Simulation summary

r²SCAN gives CoGa2Al6 [#189] a formation energy per atom of -0.13 eV atom⁻¹. r²SCAN predicts that MgZn4SSe4 [#119] (+2% uniaxial strain along [001], other dimensions held) (remark: without LO-TO splitting) has an ω_max(Γ) of 341 cm⁻¹.